First-principles data

[GGA-PBEsol] intermetallic YCuPb5 (P4/mmm): calculated band gap = 0.00 eV
[DFT-LDA] La2AuZnSi2 (P-6m2): density of states within about 0.2 eV of the Fermi level = 0.897 states/eV per atom
[GGA-PBEsol] cesium rubidium potassium antimonide CsRbKSb (F-43m): Poisson's ratio (Hill average) = 0.249, longitudinal speed of sound in a polycrystal = 2.510 km/s, transverse speed of sound in a polycrystal = 1.451 km/s, elastic Debye temperature = 139.2 K
[r²SCAN+SOC] intermetallic Rh3Ir (Pm-3m): density of states within about 0.2 eV of the Fermi level = 1.204 states/eV per atom
[GGA-PBEsol] strontium zirconium manganese oxide Sr2ZrMnO6 (Fm-3m) (remark: not the ground state): magnetic moment = 0.30 μB/atom
[rMS-RPBEl] intermetallic RhAl3 (Cmcm): volume = 14.7 Å³/atom
[GW (G₀W₀@r²SCAN)] Ge3Se4O2 (P1), -2.4% biaxial strain in the (010) plane: calculated smallest direct gap = 2.809 eV
[optPBE-vdW] lanthanum copper arsenide LaCuAs (P63/mmc), on the lattice of LaAgAs (remark: without LO-TO splitting): highest zone-center phonon = 134 cm-1
[GGA-PBEsol] W3ZnCd2Al6 (Fmmm) (remark: doubtful: it relaxed to a cell whose proportions differ from the given one's by over 8%): bulk modulus = 154 GPa
[PBEsol+SOC] Pt5Tl (Cmmm): density of states within about 0.2 eV of the Fermi level = 0.934 states/eV per atom
[rVV10+SOC] copper titanium bromide Cu2TiBr6 (R-3): calculated band gap = 0.55 eV
[HSE06 hybrid DFT] intermetallic TiNbRh4Al2 (Pmm2): density of states within about 0.2 eV of the Fermi level = 0.421 states/eV per atom
[HISS] BaSrCu4 (Immm): volume = 24.5 Å³/atom
[M05-2X] rubidium palladium hydride Rb2PdH6 (Fm-3m): calculated band gap = 6.67 eV
[HSE06 hybrid DFT] SnHg3Se2Te2 (Fmm2), on the lattice of SnPb3Se2Te2: calculated band gap = 0.00 eV
[optB88-vdW] tantalum arsenide TaAs (Immm): volume = 18.1 Å³/atom